Simulation summary

formula; symmetry; system; method; volume per atom [A^3/atom]
rhombohedral Na1 O3 Ru1; R-3; -; r2SCAN meta-GGA; 12.3
orthorhombic B2 C9 Hf2 Nb7; Cmmm; spin-unpolarized; r2SCAN meta-GGA; 11.0